First-principles data

| crystal | space group | method | density ρ [g/cc] | energy above the convex hull of competing phases [meV/atom] | cohesive energy Ec [eV/atom] | electronic DOS g(EF) [per eV per atom] |
|---|---|---|---|---|---|---|
| orthorhombic YMnB4 | Pbam | r2SCAN | 5.32 | -59 | 6.00 | 0.26 |